DFT results

When pyrochlore Lu2Ti2O7 (Fd-3m) is calculated with r²SCAN+D3(BJ)-ATM, the ε_∞ (isotropic average) is 5.473, the polarization-averaged long-wavelength refractive index is 2.339 and the extraordinary minus ordinary refractive index is 0.000.